DFT results

When the (110) surface of MgRuGa (I4mm) (11.2 Å film) is calculated with r²SCAN, the surface formation energy is 1.55 J/m².

When the (100) surface of Si2C (#119) (9.7 Å film) is calculated with r2SCAN+rVV10, the surface formation energy is 1.65 J/m².

We ran EAM (force field) on the (10-11) surface of Co2Al3 (R-3m) (7.1 Å film) and found that its surface formation energy is 1.38 J/m².

We ran HSE on the (010) surface of La2WN4 (Fddd) (10.6 Å film) and found that its surface formation energy is 1.27 J/m².

We ran GGA-PBEsol on the (001) surface of Y2Sc2CSn2 (#139) (15.5 Å film) and found that its surface formation energy is 0.65 J/m².

When the (311) surface of Cu3Au-type MnNi3 (4.2 Å film) is calculated with r²SCAN, the surface formation energy is 2.49 J/m².

When the (010) surface of ScInAlN3 (C2/c) (4.7 Å film) is calculated with DFT-LDA (remark: doubtful: it includes the strain energy of another functional's geometry), the surface formation energy is 2.55 J/m².

We ran N12 on the (110) surface of Y8IrZn2 (C2/m) (4.8 Å film) (remark: doubtful: it includes the strain energy of another functional's geometry) and found that its surface formation energy is 1.14 J/m².

When the (10-10) surface of AuBi (#194) (7.9 Å film) is calculated with PET-OMat-S (machine-learned potential), the surface formation energy is 0.31 J/m².

When the (100) surface of Ta7Nb (I4/mmm) (11.6 Å film) is calculated with r²SCAN, the surface formation energy is 2.53 J/m².

We ran HSE on the (001) surface of TiAu2Zn2 (Cmcm) (6.5 Å film) (remark: doubtful: it includes the strain energy of another functional's geometry) and found that its surface formation energy is 1.30 J/m².

We ran r²SCAN on the (101) surface of scheelite-type YVO4 (9.1 Å film) and found that its surface formation energy is 1.09 J/m².

When the (110) surface of cubic AlAs (10.0 Å film) is calculated with r²SCAN, the surface formation energy is 0.87 J/m².

We ran HSE on the (100) surface of ZrNb2C2 (#71) (8.1 Å film) (remark: doubtful: it includes the strain energy of another functional's geometry) and found that its surface formation energy is 3.40 J/m².

We ran GGA-PBEsol on the (100) surface of ScTi2PtN (#140) (5.7 Å film) and found that its surface formation energy is 2.11 J/m².

We ran HISS on the (11-20) surface of CoAu2AgIn (#156) (8.7 Å film) (remark: doubtful: it includes the strain energy of another functional's geometry) and found that its surface formation energy is 0.88 J/m².